Computed values

Q: What does r2SCAN give for substitutional Mo solute on the Ag site at a coherent (111) twin boundary in cubic Ag (elemental silver) (No. 225) (remark: not checked against measurements)?
A: The segregation energy at the site closest to the fault plane (negative = bound) is 0.016 eV and the minimum segregation energy among sites near the fault, negative if attractive is 0.005 eV.

Q: What does PBE0-D3(BJ) on r2SCAN+rVV10 geometries give for the reaction Si-CH3 + HCl → Si-Cl + CH4 of one molecule with one Si-CH3 bond in organosilicate glass (SiCOH) with two methyl groups to three Si (modelled as Si27C18O45H54) (at one 1.83 Å bond picked for a low transition state, with the attacked Si bonded to 3 O and 1 C, and the leaving C to 3 H and 1 Si at angles of 111°, 111° and 111° to the bond) (remark: barely checked against measurements; the glass is a bond-switching model; probably about 0.2 eV too low, to judge by coupled cluster on molecules)?
A: The TS energy (relative to the isolated molecule and bare glass) is 1.47 eV and the activation energy Ea from the lowest-energy pre-reaction state at the bond is 1.66 eV.

Task: estimate the scalar-relativistic r2SCAN result for an isolated pair of neutral Ar and Fe atoms (lowest electronic state found).
Answer: highest occupied molecular orbital (HOMO) energy at r = 0.5 Å -4.72 eV, highest occupied molecular orbital (HOMO) energy at r = 0.6 Å -5.48 eV, highest occupied molecular orbital (HOMO) energy at r = 0.7 Å -6.33 eV, highest occupied molecular orbital (HOMO) energy at r = 0.8 Å -5.95 eV, highest occupied molecular orbital (HOMO) energy at r = 0.9 Å -5.49 eV and highest occupied molecular orbital (HOMO) energy at r = 1 Å -5.17 eV

Task: estimate the PBEsol result for randomly placed interstitial H atoms in Al3Sc (Pm-3m) (5.8 per 100 lattice sites, begun on the site that a DFT search chose) (remark: the interstitials may not be on their most stable site).
Answer: density ρ 3.07 g cm⁻³ and volume change relative to the perfect crystal with the same number of lattice sites (uncertainty at least 0.5 percentage points) 0.7 %

Task: estimate the r2SCAN+rVV10 result for BaSnO3 perovskite (stress-free, space group Pm-3m, pseudocubic axes a ≤ b ≤ c) (remark: not checked against measurements).
Answer: average bond angle at anions shared by neighboring octahedra 180.0 °

Q: What does HSE06-D3(BJ)//r2SCAN+rVV10 give for the reaction Al(CH3)2* + F* → Al vacancy + AlF(CH3)2(g) at a top Al atom (originally bonded to 5 F) on surface site with coordination number 5 on α-AlF3(01-12) (1.92 nm^2 surface supercell) (remark: not checked against measurements)?
A: The desorption energy of the volatile etch product is 3.00 eV.

Task: estimate the LDA result for wz-AlN with a cation-site Sb concentration of 33.3% (stress-free, Al32Sb16N48 SQS supercell, one configuration) (remark: not checked against measurements).
Answer: a-axis lattice constant 3.250 Å and unit-cell dimension along the c axis 5.298 Å

Task: estimate the binary-encounter-Bethe (BEB) theory on Hartree-Fock orbitals with an ωB97M-V threshold result for gaseous IrCp(CO)(PH3) (name: carbonyl(cyclopentadienyl)(phosphine)iridium) (remark: not checked against measurements; Hartree-Fock's electronic state may differ from DFT's).
Answer: total electron ionization cross section at 8 eV 0.297 Å², total electron ionization cross section at 10 eV 0.980 Å², total electron ionization cross section at 12 eV 2.31 Å², total electron ionization cross section at 15 eV 4.50 Å², total electron ionization cross section at 20 eV 9.26 Å² and total electron ionization cross section at 30 eV 16.5 Å²

Q: What does r2SCAN+rVV10 give for antipolar o-HfO2 (Pbca) with uncompensated V_O on 3.12% of O sites (constrained to polar-phase (001) (ε_biaxial = 0%), own most stable orientation, Hf32O62 per cell)?
A: The V per cation is 32.72 Å³ and the average in-plane normal stress, (σ1 + σ2)/2, tension positive is -0.1 GPa.

Task: estimate the r2SCAN+rVV10 result for the reaction GaCl(g) + H* → GaHCl* (insertion in a surface bond) at a surface Ga atom on H-terminated GaN(0001) (H on 3 of every 4 surface atoms, 1.05 nm² slab cell).
Answer: product-state bond length of the newly formed Ga–Ga bond 2.44 Å and d(Ga-H) of the new bond, product 1.54 Å

Task: estimate the r2SCAN+rVV10//rev-vdW-DF2 result for the elementary step SiH2SiH2_ad → 2 SiH2_ad on Si-terminated NbSi2(10-12) (remark: not checked against measurements; an adsorbate has partly split).
Answer: ΔE_rxn (species adsorbed separately) -0.08 eV

Task: estimate the RPBE//r2SCAN+rVV10 result for the etch step CF4(g) → CF3 (on 1 Ni and 1 O) + F (on 1 Ni) (CF4 breaking its C-F bond) on NiO (100) surface, no adsorbates (1.38 nm^2 surface supercell) (remark: not checked against measurements; its electronic state is in doubt; no Hubbard U).
Answer: E(TS) − E(adsorbed state) 2.46 eV, ΔETS (relative to the separated reactants) 2.73 eV, reverse activation barrier, Ea,rev 2.19 eV and effective activation energy Ea,eff (largest uphill climb from any state to a later one) 2.73 eV

Task: estimate the r2SCAN+rVV10 result for a shorted metal-ferroelectric-metal structure of Pca2_1 Hf0.5Zr0.5O2(001) with Rh(110) as top and bottom electrodes (8 cation planes thick, ordered alloy, fcc Rh strained to fit the film, abrupt single-domain model, polarization counted from cubic fluorite, at the interface that the polarization points away from) (remark: not checked against measurements).
Answer: areal density of Hf(film)–Rh(electrode) contacts 7.6 per nm², length of the shortest contact between hafnium in the film and rhodium in the electrode 3.00 Å and average contact length d_avg from hafnium in the film to rhodium in the electrode 3.36 Å

Task: estimate the HISS result for a Rh_i center in beta-silicon nitride (No. 176) (μ_tot(q = -1) = 0 μB, μ_tot(q = -2) = 1 μB) (remark: one charge is never the lowest (negative U); such values missed their lab check).
Answer: Franck–Condon shift dFC in charge state -1, from the geometry of charge state -2 1.07 eV, Huang-Rhys parameter for charge state -1, from the relaxed geometry of charge state -2 28, ħΩ (charge -1, -1/-2 configuration coordinate) 33 meV, ħΩ (charge -2, -1/-2 configuration coordinate) 36 meV and luminescence band width at 0 K for capture of a hole by the defect with charge -2 0.54 eV

Task: estimate the r2SCAN-D4//ωB97X-D3(BJ) result for gaseous CI2 (name: diiodomethylene).
Answer: adiabatic ionization energy (AIE) 7.97 eV

Q: What does rev-vdW-DF2 give for CH2CH(ads) → CH2(ads) + CH(ads) on mixed-terminated (Al/Rh) RhAl(110) (remark: not checked against measurements)?
A: The ΔE_rxn (species adsorbed separately) is 1.03 eV.

Task: estimate the r2SCAN result for Si3Ge:Ga (P-4m2, [Ga] = 3.8×10²⁰ cm⁻³, 1.04% of Si sites) (ordered alloy, periodic array of neutral dopants, site beside 2 Si and 2 Ge, at the undoped r2SCAN lattice, site symmetry mm2, no spin-orbit coupling) (remark: not checked against measurements; another form is close in energy, and other methods may prefer it).
Answer: Fermi level position below the valence band maximum 0.181 eV and depth of the Fermi level below the CBM 0.686 eV

Q: What does RPBE on r2SCAN geometries give for Cu on Pt's site at the top of the slip by 1/6[11-2] on (111) in Pt (Fm-3m) (remark: not checked against measurements)?
A: The segregation energy at the site closest to the fault plane (negative = bound) is 0.039 eV and the minimum segregation energy among sites near the fault, negative if attractive is -0.015 eV.

Q: What does ωB97M-V//ωB97X-D3(BJ) give for gaseous Rh(Me-amd) (name: (N,N'-dimethylacetamidinato)rhodium) (remark: a ground state's spin is unsure)?
A: The singlet–triplet electronic energy gap (ET − ES) is 0.06 eV.

Q: What does optB88-vdW//rev-vdW-DF2 give for MoNF2 adsorbed on Mo/N-terminated β-Mo2N(001) (remark: the same calculation in rev-vdW-DF2 missed its lab check)?
A: The formation energy w.r.t. Mo(s) + HF(g) + NH3(g) + H2(g) is -2.58 eV.

Q: What does r2SCAN ΔSCF on r2SCAN+rVV10 geometries give for a surface Mo atom (bonded to 10 Mo, and to Si of the adsorbate; level with the adsorbate-free surface's top heavy atom; one of 4 alike) beside reacted SiCl2 (split into Si (on Mo) and 2 × Cl (on Mo)) on pristine Mo(110) (adsorbate coverage of 0.89 per nm²) (remark: its lab check passed, but had no case like this; other products may be lower)?
A: The Mo 3d5/2 core-level binding energy (CLBE, Fermi-level reference, aligned to one measured peak) is 227.66 eV, the ΔBE(Mo 3d5/2) vs. the substrate peak is -0.24 eV, the Mo 3d5/2 CLS in the initial-state approximation, relative to the substrate peak is -0.23 eV and the final-state contribution to the Mo 3d5/2 core-level shift relative to the substrate peak is -0.01 eV.

Task: estimate the r2SCAN+rVV10 result for AlEt3 adsorbed on bare C54-TiSi2(001) (coverage 0.64 per nm², intact) (remark: the thin slab distorts; the surface is metastable, as it has a lower form).
Answer: Bader net charge on the adsorbed molecule or its fragments -0.12 e and ΔΦ -0.19 eV

Task: estimate the ωB97X-D3(BJ) result for gaseous InMe(OH2)⁺ (doublet, cation of: aqua(methyl)indium).
Answer: ZPVE 1.595 eV, lowest harmonic vibrational wavenumber 64 cm-1 and maximum harmonic vibrational wavenumber 3886 cm-1

Task: estimate the r2SCAN+rVV10 result for vacancy-compensated Lu-doped ZrO2 (monoclinic, P21/c) with 12.5% Lu on cation sites and 3.12% vacancies on O sites (stress-free, Zr28Lu4O62 SQS supercell, one configuration).
Answer: ⟨Z*⟩ of Lu 3.79 e, ⟨Z*⟩ of Zr 5.22 e and ⟨Z*⟩ of O -2.60 e

Q: What does optB88-vdW//rev-vdW-DF2 give for CCN* dissociation into CN* and C* on the Al/Co-terminated CoAl(110) surface (remark: not checked against measurements)?
A: The ΔE_rxn (species adsorbed separately) is -0.49 eV.

Task: estimate the r2SCAN + T-matrix and Boltzmann transport result for Gd on Al's site in α-Al2O3 (R-3c) (neutral, 1e20 defects/cm³) (remark: this method missed its lab check).
Answer: mean defect scattering rate of 2 THz phonons 5.4 ns⁻¹, mean defect scattering rate of 3 THz phonons 310 ns⁻¹, mean defect scattering rate of 4 THz phonons 410 ns⁻¹, mean defect scattering rate of 6 THz phonons 130 ns⁻¹, mean defect scattering rate of 8 THz phonons 150 ns⁻¹ and mean defect scattering rate of 12 THz phonons 180 ns⁻¹

Q: What does r2SCAN give for a Ga atom (neighbours O at 1.85, 1.87 and 1.91 Å; nearest metal Ga at 2.93 Å; 1.68 Å from the defect) with the most spin in its sphere at an O vacancy (charge +1; the missing O was bonded to 3 Ga; nearest metals Ga at 1.7 Å, Ga at 2.1 Å, Ga at 2.4 Å, Ga at 2.6 Å and Ga at 3.3 Å) in amorphous Ga2O3 (remark: a learned potential made the glass; this form is never the stable one in HSE06)?
A: The s-orbital spin population in the atom's PAW sphere is 0.148 electrons, the p-orbital spin population in the atom's PAW sphere is 0.128 electrons and the on-site d spin population (PAW sphere) is 0.004 electrons.

Q: What does ωB97M(2)//PBE0-D3(BJ) give for the gas-phase reaction W(CO)5(OH2) → W(CO)4(OH2) + CO (remark: this method missed its lab check)?
A: The ΔH_diss(298 K) of the bond is 161.9 kJ mol⁻¹.

Q: What does r2SCAN with semicore states give for an O atom (bonded to 2 In and 2 Zn at 1.95 to 2.21 Å) in amorphous In-Ga-Zn oxide (In:Ga:Zn = 3:1:2) (defect-free, quenched sample 3) (remark: such values missed their lab check; a learned potential made the glass)?
A: The C_Q(¹⁷O) is 0.77 MHz.

Q: What does RPBE//r2SCAN+rVV10 give for the reaction GaMe3 → C3H8Ga* + H* (by C-H scission, on the surface's metal atoms; GaMe3 = trimethylgallium) on bare (100) face of TiN (simulation cell cross-section 1.16 nm²) (remark: r2SCAN+rVV10 missed its lab check on barriers)?
A: The surface reaction barrier starting from the adsorbed state is 1.93 eV and the saddle-point energy relative to the isolated reactants is 2.05 eV.

Task: estimate the detailed balance with unit sticking on optB88-vdW//rev-vdW-DF2 result for HCl adsorbed on Al-terminated RuAl(100) (remark: the same calculation in rev-vdW-DF2 missed its lab check on binding energies).
Answer: log10 k_des (s⁻¹) at 200 °C 11.1, log10 k_des (s⁻¹) at 300 °C 11.5 and log10 k_des (s⁻¹) at 400 °C 11.9

Q: What does rev-vdW-DF2//r2SCAN+rVV10 give for a neutral Ge atom on Ga's site in H-terminated GaN(0001) (H on 3 of every 4 surface atoms, 1.05 nm² slab cell) (remark: r2SCAN+rVV10 missed its lab check; the polar slab has an unscreened field; the reference has a trapped carrier, so it depends on that one's depth)?
A: The segregation energy from the fifth atomic layer to the top atomic layer (a covered site) (negative if favourable) is -0.79 eV, the segregation energy from the fifth atomic layer to the top atomic layer (a threefold site) (negative if favourable) is -0.92 eV and the energy change on moving the solute from the fifth to the third atomic layer (negative if favourable) is -0.38 eV.